First-principles data

When orthorhombic BaSc₂O₄ (Pnma, #62) is calculated with r2SCAN meta-GGA, the formation energy is -3.55 eV/atom.